DFT results

Q: What does r2SCAN give for the (011) lanthanum vanadate surface in P2_1/c?
A: The ionization energy is 7.35 eV.

Q: What does r2SCAN+rVV10 give for the (0001) surface of Mn2Ga2S5 in P-3m1?
A: The ionization energy is 4.76 eV.

Q: What does r2SCAN give for the (121) perovskite neodymium chromite surface (remark: 4f levels left out)?
A: The ionization energy is 5.01 eV.

Q: What does r2SCAN+U give for the (01-12) MnSn(BO3)2 surface in R-3?
A: The ionization energy is 7.00 eV.

Q: What does r2SCAN+rVV10 give for the (001) manganese phosphorus trisulfide surface in C2/m?
A: The ionization energy is 6.15 eV.

Q: What does r2SCAN give for the (010) surface of CdZn2Te3 in Imm2?
A: The ionization energy is 5.45 eV.

Task: estimate the r2SCAN+rVV10 result for the (10-1) surface of Li2PdO3 in C2/m.
Answer: ionization energy 5.41 eV

Task: estimate the r2SCAN result for the (10-1) Na2ZrS3 surface in C2/m.
Answer: ionization energy 5.54 eV

Task: estimate the r2SCAN result for the (210) SrGa2As2 surface in P2/m.
Answer: ionization energy 3.71 eV

Task: estimate the r2SCAN result for the (112) ordered In0.5Al0.5P surface in P-4m2.
Answer: ionization energy 5.71 eV

Q: What does r2SCAN give for the (112) surface of CdZnSe2 in P-4m2?
A: The ionization energy is 5.95 eV.

Task: estimate the r2SCAN result for the (201) PbB2Se4 surface in I422.
Answer: ionization energy 5.57 eV

Q: What does r2SCAN give for the (111) surface of Li5Cu2Ni3O10 in P-1?
A: The ionization energy is 5.33 eV.

Task: estimate the r2SCAN+rVV10 result for the (100) ThTiO4 surface in I4_1/amd.
Answer: ionization energy 7.05 eV

Q: What does r2SCAN+D4 give for the (10-1) Bi2AlS4Br surface in C2/m?
A: The ionization energy is 6.51 eV.

Task: estimate the r2SCAN+D4 result for the (01-15) Sb3Se4 surface in R-3m.
Answer: ionization energy 4.97 eV

Task: estimate the r2SCAN+rVV10 result for the (001) silver zinc tin sulfide surface in I-42m.
Answer: ionization energy 5.30 eV

Task: estimate the r2SCAN result for the (010) surface of Gd3InTa12O36 in Cm.
Answer: ionization energy 6.87 eV

Q: What does r2SCAN give for the (001) YBi2O4Cl surface in P4/mmm?
A: The ionization energy is 6.89 eV.

Task: estimate the r2SCAN+rVV10 result for the (100) CaGa2Te4 surface in I422.
Answer: ionization energy 5.66 eV

Task: estimate the r2SCAN result for the (011) MgZn2(AsO4)2 surface in P2_1/c.
Answer: ionization energy 7.73 eV

Task: estimate the r2SCAN result for the (0001) SrSnTeO6 surface in P312.
Answer: ionization energy 4.90 eV

Task: estimate the r2SCAN result for the (20-1) surface of GeSi2As3 in C2/m.
Answer: ionization energy 5.43 eV

Q: What does r2SCAN give for the (001) Cd2SnAs4 surface in Pnma?
A: The ionization energy is 4.82 eV.